Computed values

Compound & Space group & System & Functional & Remark & Result \\
\hline
removal of OH from gaseous TiF(OH) to leave TiF & - & - & CCSD(T)//ωB97X-D3(BJ) & not checked against measurements & bond dissociation energy at 0 K 5.45 eV \\
second intermediate in the aqueous cleavage of the Si-O bond of Si(OH)3-OSiH3 (a cluster model of SiO2) by water (helped by HF) & - & 3 further explicit waters, etchant at 1 mol/L, associative path; at this point: adduct & ωB97M-V/SMD//B3LYP-D4 & - & Si-O Wiberg bond order (bond to the leaving group) 0.55; intrinsic atomic orbital charge on the central Si 1.86 e; intrinsic atomic orbital charge on the leaving O -1.01 e \\
Al(CH$_3$CH(CH$_2$)CH$_3$)3Cl/γ-TiAl(110) (Al-terminated) & - & - & rev-vdW-DF2 & - & net Bader charge on the adsorbate -0.99 e; work function change on adsorption (one adsorbate per 1.83 nm²) 0.24 eV; highest harmonic wavenumber of the adsorbate 3007 cm-1 \\
the reaction Co(iPr-amd)* → Co(CH3CH(CH2)NC(CH3)NCH(CH3)CH3)* + H* on Co(0001) & - & iPr-amd: N,N'-diisopropylacetamidinate & rev-vdW-DF2 & this method puts whole depositions too far uphill & reaction energy (each species adsorbed separately) -0.11 eV \\
SiO$_2$ on pseudomorphic Si$_{0.75}$Ge$_{0.25}$(001) with the in-plane lattice constant of Si & - & Si dangling bond (backed by two Si and one Ge, a centre of the Pb family) near the interface, 0.9 Å into the Si0.75Ge0.25 from interface 1, total charge 0, reaction: Si-H + H2O → Si-OH + H2 & HISS + transition-state theory with a kT/h prefactor & one path at one site in one model; an end point may not be fully relaxed; the reactants have a lower arrangement; not checked against measurements & log10 of the zero-point-corrected forward rate per second (at 125 °C) -5.3; log10 of the zero-point-corrected forward rate per second (at 400 °C) 2.4 \\
m-hafnium oxide & - & P-for-O substitution (P$_{\mathrm{O}}$), 3-fold Hf-coordinated O site, mean distance 2.08 Å, total magnetic moment 1 μB for q = +6 and 0 μB for q = +5, metastable configuration for q = +5 & HSE06 & it has rearranged away from the named sites; one charge is never the lowest (negative U); an unsure charge correction; such values missed their lab check & relaxation energy (charge +6, from the geometry of charge +5) 2.11 eV; relaxation energy (charge +5, from the geometry of charge +6) 2.22 eV \\
silicon (100) surface in the 2×1 reconstruction with one fluorine atom bonded to each dimer atom & - & intact adsorbed MoO2Cl2, θ = 0.85 nm⁻² & r²SCAN on r²SCAN+rVV10 geometries & a bond of the surface opens & shift of the vacuum level by the adsorbate (relative to the adsorbate-free surface) -0.19 eV \\
molybdenite (molybdenum disulfide) & P6$_3$/mmc & Mg-for-Mo substitution (Mg$_{\mathrm{Mo}}$) & HSE06 & a charge may not be stable; the carriers may be the host's own; a further charge may be stable & lowest stable charge -2 e \\
reaction Sc(CH3C(O)CHC(CH2)O)(acac)2* → Sc(acac)2* + CH3C(O)CHC(CH2)O* on Al/Sc-terminated Al3Sc(111) & - & acac: acetylacetonate & rev-vdW-DF2 & this method puts whole depositions too far uphill & reaction energy (each species adsorbed separately) 0.14 eV \\
InGaZnO$_4$ (IGZO) & P2/m & vacant Zn site next to a vacant Zn site (Va$_{\mathrm{Zn}}$–Va$_{\mathrm{Zn}}$), Ga and Zn ordered in rows, charge -1, spin 1/2, about C1 symmetry, nucleus: In with 6 O at 2.08 to 2.27 Å, 4.67 Å from the atom with the most spin & PBEsol on HSE06 geometries & - & quadrupole coupling eQVzz/h of ¹¹⁵In 232 MHz; net spin on the atom (in its Voronoi cell) 0.001 electrons \\
PdAl & P213 & Al on Pd's site & r2SCAN & - & relaxation volume (128-site supercell) 3.1 Å³; Bader charge of the antisite Al atom 0.68 e \\
gas-phase elimination of the NH$_2$⁻ anion from WCl(NH$_2$)⁻ to leave WCl & - & - & ωB97M-V//ωB97X-D3(BJ) & not checked against measurements & dissociation energy at 0 K 4.90 eV \\
amorphous InGaO_x (In/Ga = 3/1) & - & O atom (bonded to 3 In and 1 Ga; 3.26 Å from the defect) at interstitial H (charge +1; as a hydroxyl; nearest metals In at 2.6 Å, In at 2.6 Å, Ga at 2.8 Å, In at 2.8 Å and In at 3.2 Å) & HSE06 on r²SCAN geometries & such values missed their lab check; a learned potential made the glass; includes a lasting rearrangement of the glass & quadrupole coupling C_Q of ¹⁷O -2.27 MHz \\
gas-phase electron-impact dissociative ionization MoBr + e⁻ → Br⁺ + Mo + 2e⁻ & - & - & PBE0-D3(BJ)//ωB97X-D3(BJ) & not checked against measurements; includes a large, rough spin-orbit shift & thermochemical threshold energy at 0 K 14.95 eV \\
SiC (silicon carbide) & P6$_3$mc & PKA on the Si sublattice, polytype 4H, site: one of the inequivalent positions, coordination: 4 C, cell: 192 atoms at 0 K, recoil: ≈3° off a bond axis and toward that neighbor, angle to closest bond direction: 3°, angle to c: 109°, impact parameter: 0.1 Å to C lying 1.9 Å ahead, recoil energy: 22.6 eV, one run & r²SCAN molecular dynamics & - & distance of the struck atom from its site (at 413.35 fs) 0.20 Å \\
single added K atom in borophosphosilicate glass of composition B:P:Si = 3:2:14 & - & q = +1, mean over supercells & r2SCAN & not checked against measurements; the glass is a bond-switching model & barrier to migrate 10 Å from its lowest site 1.99 eV \\
α-quartz silica & - & Ag interstitial (Ag$_{\mathrm{i}}$), total spin moment of 1 μB in the +2 charge state and 0 μB in the +1 charge state & DD-r²SCAN & such barriers missed their lab check, and real ones can be far lower & classical capture barrier from the configuration-coordinate curves (hole capture at charge +1) 0.01 eV; Marcus capture barrier (hole capture at charge +1) 0.01 eV \\
clean (111) surface of copper & - & C atom (bonded to H, 2 C and Ru; one of 4 alike) of intact adsorbed tricarbonyl(1,3-cyclohexadiene)ruthenium, θ = 1.14 nm⁻² & RPBE ΔSCF on r²SCAN+rVV10 geometries & its lab check passed, but had no case like this; at best metastable, as a reacted form is lower; a charge-transfer final state, so the main line may lie higher & core-level C 1s binding energy (from the Fermi level, calibrated to one measured line) 284.76 eV \\
perovskite polymorph of CaHfO$_3$ & - & (001) film, +3% epitaxial strain, P21/m structure & r²SCAN+rVV10 & not checked against measurements & share of O in the valence band edge 0.94; share of Hf in the valence band edge 0.05; share of Hf in the conduction band edge 0.82; share of Ca in the conduction band edge 0.11; share of O in the conduction band edge 0.07 \\
amorphous InZnO_x (In/Zn = 1/2) & - & O atom (bonded to 2 In and 1 Zn at 1.89 to 2.11 Å), pristine, quenched model 1 & HSE06 on r²SCAN geometries & such values missed their lab check; a learned potential made the glass & quadrupole coupling C_Q of ¹⁷O 5.10 MHz \\
F on O's site in amorphous In-Zn oxide (In:Zn = 1:1) & - & at an O site originally bonded to Zn at 1.93 Å, In at 2.11 Å, In at 2.13 Å, In at 2.62 Å & HSE06 (relaxed in HSE06) & a learned potential made the glass; not checked against measurements; one site in one model & transition level below conduction band (+1/-1) -1.40 eV \\
bare tungsten(110) & - & tetrakis(dimethylamido)hafnium adsorbed on a full inhibitor layer of iodoethane (bound by EtI → C2H4* + I* + ½ H2; 2.7 per nm²), 10 Pa gas pressure, 1.48 nm² cell & transition-state theory on r²SCAN+rVV10 & not checked against measurements; with estimated vibrations & log10 of the equilibrium fractional coverage by the intact molecule, ignoring reactions (250 °C) -8.2 \\
bond-breaking step MoO$_2$I* → MoOI* + O* on oxygen-precovered molybdenum (110), 6.2 O nm⁻² & - & 1.12 nm² of surface per periodic cell & harmonic transition-state theory on RPBE//rev-vdW-DF2 & the layer rearranges into a higher form than its reference, and a lower one may exist & log10 of the forward rate constant in s⁻¹ (200 °C) 9.1; log10 of the forward rate constant in s⁻¹ (300 °C) 9.7; log10 of the forward rate constant in s⁻¹ (400 °C) 10.2; log10 of the backward rate constant in s⁻¹ (300 °C, per site at unit coverages) 5.7 \\
thermal ALD of Al$_3$Ti on Al-terminated Al$_3$Ti(110) using TiF$_4$, Al(CH$_3$)$_3$ and H$_2$ in sequence & - & doses: 10 Pa for 2 s then 100 Pa for 10 s then 100 Pa for 10 s, with 5 s purges & a mean-field microkinetic model on rev-vdW-DF2 (worse than guessing on published processes) & this model missed its lab check; saturation is unsure, as dense layers rebuild the surface; no growth of Al3Ti, with solid TiC favoured; that may be false, as this functional puts deposition too far uphill & net Al growth per cycle (100 °C) 0.13 atoms/nm²; net Ti growth per cycle (100 °C) 0.13 atoms/nm² \\
gaseous Si(OEt)3⁻ & - & singlet, anion of: triethoxosilicon & ωB97X-D3(BJ) & - & Hirshfeld charge on the Si atom 0.03 e; Hirshfeld charge on each ethoxo ligand -0.34 e \\
hydrogen-covered 2×1 germanium (001) surface & - & band of the bend of GeH bonded to two Ge (mixed with the bend of H bonded to two Ge; the lower in wavenumber of 2 such; one mode per cell) at the reacting site after the step H* + H* → H2(g) (with both atoms from the first of two neighbouring top atoms that aren't dimerised (GeH-H and GeH-H); each site atom also has an outer H), cell covering 2.6 square nanometres & rev-vdW-DF2 & not checked against measurements; the product may have lower forms & infrared intensity (per cell, field normal to the surface) 0.1 km/mol \\
intermediate in the gas-phase exchange of ligands between HfF$_4$ and Al(CH$_3$)$_2$Cl to give HfClF$_3$ and Al(CH$_3$)$_2$F & - & S = 0, new bonds formed and old bonds not yet broken & ωB97X-D3(BJ) & - & Hf-F distance (bond that the reaction breaks) 2.19 Å; Hf-F Mayer bond order (bond that the reaction breaks) 0.39; Al-Cl distance (bond that the reaction breaks) 2.25 Å; Al-Cl Mayer bond order (bond that the reaction breaks) 0.72; Hf-Cl distance (bond that the reaction forms) 2.65 Å; Hf-Cl Mayer bond order (bond that the reaction forms) 0.46 \\
the gas-phase ion-pair formation e⁻ + nBuSH → nPr⁺ (rearranged) + CH2SH⁻ + e⁻ & - & parent molecule: 1-butanethiol & ωB97M-V//ωB97X-D3(BJ) & not checked against measurements & thermochemical threshold energy at 0 K 10.03 eV \\
Sc in place of Al paired with Sc in place of Al at the 180° domain wall on (10-10) in wurtzite AlN & - & the zigzag inversion boundary IDB*, charge 0, defect at (0.333, 0.667, 0) and (-0.333, 0.333, -0.5) of the non-polar parent's cell, one defect per 93 Å² of wall & PBEsol on r²SCAN+rVV10 geometries & not checked against measurements & binding energy to the wall (positive if they attract) 0.162 eV; size of its energy difference between the two domains 0.001 eV \\
GaN (gallium nitride) & P6$_3$mc & hexagonal wurtzite, uniaxial [0001] tension superimposed on a constant hydrostatic tensile preload of 2 GPa, other stresses relaxed, stress and strain zeroed after preloading & r2SCAN & - & transverse strain (perpendicular to the load and to [2-1-10], at 13.2% tensile strain) -1.1 %; transverse strain (perpendicular to the load and to [2-1-10], at 13.8% tensile strain) -1.1 %; transverse strain (perpendicular to the load and to [2-1-10], at 14.4% tensile strain) -1.1 %; transverse strain (perpendicular to the load and to [2-1-10], at 15% tensile strain) -1.0 % \\
amorphous In-Ga-Zn oxide (In:Ga:Zn = 3:1:1) & - & O atom (bonded to 2 In and 2 Zn at 1.95 to 2.13 Å), defect-free, quenched sample 1 & HSE06 on r²SCAN geometries & such values missed their lab check; a learned potential made the glass; the sign means little, as η is near 1 & quadrupole coupling C_Q of ¹⁷O 3.17 MHz \\
amorphous HfO$_2$ film on amorphous Al$_2$O$_3$ & - & Hf atom (bonded to 5 O at 1.95 to 2.26 Å; 2.1 Å from the defect's centre; 0.4 Å into the amorphous HfO2 from the interface) at an O vacancy (charge 0; 0.3 Å into the amorphous Al2O3 from the interface) in a stack & HSE06 & one small model of the interface & intrinsic-atomic-orbital (IAO) charge of Hf (ground state) 1.40 e \\